First-principles data

When Ni₃Pt₂PdSi₆ (space group P4mm) is calculated with r²SCAN, the mean density of states in a window of roughly ±0.4 eV centred on EF is 0.247 states/eV per atom.

When HfZr2N3 (space group C2/m) (+6.75% shear strain between [100] and [010]) is calculated with GGA-PBEsol, the mean density of states in a window of roughly ±0.4 eV centred on EF is 0.308 states/eV per atom, the E(ε) − E(0) is 27.19 meV/atom and the τ_shear is 11.06 GPa.

We ran revTPSS on ReMo₃S₇Te (space group Cm) (+2.25% biaxial strain in the (100) plane) and found that its mean density of states in a window of roughly ±0.4 eV centred on EF is 0.254 states/eV per atom.

When Hf3Nb5N8 (space group Fmm2) (+3% biaxial strain in the (001) plane) is calculated with LAK (remark: doubtful: the average over energy may be far from the value at the Fermi level itself, and can even change the other way), the mean density of states in a window of roughly ±0.4 eV centred on EF is 0.327 states/eV per atom.

When WNbSSe₃ (space group P3m1) is calculated with DFT-LDA, the mean density of states in a window of roughly ±0.4 eV centred on EF is 0.419 states/eV per atom.

We ran revTPSS on Nb2ZrMoO8 (space group Pmm2) (remark: doubtful) and found that its mean density of states in a window of roughly ±0.4 eV centred on EF is 0.406 states/eV per atom and its spin polarisation near the Fermi level is 63.25 %.

When Sr3ZrIrO7 (space group I4mm) is calculated with GGA-PBEsol (remark: doubtful), the mean density of states in a window of roughly ±0.4 eV centred on EF is 0.306 states/eV per atom and the largest local spin magnetic moment μ_spin is 0.197 μ_B.

When Mo₃TaS₈ (space group P6̄m2) (+3% biaxial strain in the (0001) plane) is calculated with vdW-DF-cx, the mean density of states in a window of roughly ±0.4 eV centred on EF is 0.183 states/eV per atom, the E(ε) − E(0) is 26.46 meV/atom and the average in-plane stress (σxx + σyy)/2 (tensile > 0) is 7.494 GPa.

When Ni₃Co₃Fe₂ (space group Pmc2₁) (+5.4% shear strain between [001] and [010]) is calculated with GGA-PBEsol, the mean density of states in a window of roughly ±0.4 eV centred on EF is 0.926 states/eV per atom, the spin polarisation near the Fermi level is -43.01 %, the largest local spin magnetic moment μ_spin is 2.650 μ_B, the E(ε) − E(0) is 5.811 meV/atom and the τ_shear is 3.159 GPa.

When ordered PtGe₀.₃₇₅Si₀.₆₂₅ (space group Pm) (+1% uniaxial strain along [100]) is calculated with GGA-PBE, the mean density of states in a window of roughly ±0.4 eV centred on EF is 0.285 states/eV per atom, the E(ε) − E(0) is 0.898 meV/atom and the applied uniaxial stress (σ > 0 for tension) is 1.446 GPa.

When SnVSe₄ (space group P2/m) is calculated with DFT-LDA, the mean density of states in a window of roughly ±0.4 eV centred on EF is 0.631 states/eV per atom and the largest local spin magnetic moment μ_spin is 0.847 μ_B.

We ran GGA-PBE on ordered Hf₀.₄Zr₀.₆Se₂ (space group C2/m) (+1.5% uniaxial strain along [010]) (remark: doubtful) and found that its mean density of states in a window of roughly ±0.4 eV centred on EF is 0.334 states/eV per atom.